First-principles data

Compound & Symmetry & Theory & Remark & K$_{0}$ [GPa] \\
\hline
Nb$_{5}$S$_{4}$ & I4/m & PET-MAD-S 1.6 (machine-learned potential) & - & 129 \\
MgCd3O4 & Cmmm & DFT-PBEsol & - & 146 \\
TaCu2Zn3 & P4/mmm & DFT-PBEsol & - & 151 \\
CuAg$_{3}$ & R$\bar{3}$m & PET-OMat-S (machine-learned potential) & - & 95 \\
NiPdCo$_{2}$ & P3m1 & EAM (force field) & - & 167 \\
Au$_{2}$AsPO$_{8}$ & C2 & DFT-r2SCAN & - & 31 \\
Hg$_{3}$S$_{2}$Se & Cc & SevenNet-l3i5 (machine-learned potential) & - & 47 \\
lithium thiophosphate & I$\bar{4}$2m & MACE-MPA-0 (machine-learned potential) & - & 31 \\
Sn$_{2}$Ni & Fm$\bar{3}$m & DFT-HSE06 & doubtful: the k-mesh, or the interpolation on it, may be too coarse & 91 \\
LaAt$_{3}$ & Cmcm & DFT (LDA) & - & 20 \\
Zn4Hg4SeSTe6 & Cm & PET-OMat-S (machine-learned potential) & - & 40 \\
Pt$_{3}$Ni$_{5}$Si$_{4}$ & I$\bar{4}$2m & DFT-PBEsol & - & 201 \\